DFT results

We ran r2SCAN on the Al(Ru) alloy at 600 K and found that its E_seg,min is -0.571 eV and its misfit volume ΔV is -7.59 Å3.